RPBE gives Re diffusion along the Σ7 (21-30)[0001] symmetric tilt grain boundary in hcp Ru (remark: the same calculation in r2SCAN missed its lab check; may depend on the cell's width) an activation energy for migration of the Re interstitial or interstitialcy along [45̄10] of 3.51 eV.